| crystal | symmetry | theory | electron effective mass [m_e] |
|---|---|---|---|
| Mg₂CdP₂ | P3m1 | r2SCAN | 0.25 |